Calculated properties

half-Heusler TaRuSb
functional: r2SCAN+rVV10
mean atomic volume: 19.3 Å3/atom

Pm3Si5 (Fdd2)
functional: r2SCAN meta-GGA
mean atomic volume: 21.8 Å3/atom

La6Rh3Au (Amm2)
functional: r2SCAN meta-GGA
mean atomic volume: 26.9 Å3/atom

FeNi12Sn3 (P4/mmm)
functional: r2SCAN meta-GGA
mean atomic volume: 12.1 Å3/atom

Cu6ZnAl3 (P3m1)
functional: r2SCAN meta-GGA
mean atomic volume: 14.1 Å3/atom

Mg2Ga2Te5 (P-3m1)
functional: HSE06+D3
mean atomic volume: 28.1 Å3/atom

ScRh18Zn10B8 (P4/mbm)
functional: r2SCAN meta-GGA
mean atomic volume: 12.3 Å3/atom

CaLaCrVO6 (Pc)
functional: r2SCAN meta-GGA
mean atomic volume: 11.3 Å3/atom